DFT results

| formula | space group | system | functional | result | observed |
|---|---|---|---|---|---|
| orthorhombic ordered Sn0.125Si0.375Ge0.5 | Pmm2 | under biaxial strain of -1.5% in the (001) plane | DFT (r2SCAN) | lattice constant a 3.955 Å; lattice constant b 7.924 Å; lattice constant c 5.741 Å; density 4.555 g/cm³; mean distance to the nearest neighbour 2.411 Å; shortest distance from Sn to its first shell of neighbours 2.572 Å | - |
| monoclinic Fe3Ni5PdPt3 | Pm | uniaxial [100] strain of +1% | DFT (PBE) | lattice constant a 5.326 Å; lattice constant b 3.689 Å; lattice constant c 8.336 Å; density 12.32 g/cm³; mean distance to the nearest neighbour 2.544 Å; shortest distance from Fe to its first shell of neighbours 2.475 Å | - |
| monoclinic ordered Zr0.4Ti0.6N | C2/m | uniaxial [001] strain of +2% | DFT (r2SCAN) | lattice constant a 10.32 Å; lattice constant b 3.087 Å; lattice constant c 7.772 Å; density 6.142 g/cm³; mean distance to the nearest neighbour 2.144 Å; shortest distance from Ti to its first shell of neighbours 2.108 Å | - |
| tetragonal titanium(IV) oxide | P4_2/nmc | under an applied pressure of 8 GPa | DFT (PBEsol) | lattice constant a 3.337 Å; lattice constant c 4.980 Å; density 4.782 g/cm³; mean distance to the nearest neighbour 1.887 Å | TiO2 (rutile, P42/mnm) at ambient pressure: density = 4.2 g/cm³ (293 K) |